DFT results

With DFT (r2SCAN), we obtain for SrPd₂CuGa₄ [R3̄m, #166] a width of hyperbolic range of 0.00 eV and a mean interband ε2 from 800 to 2500 nm of 25.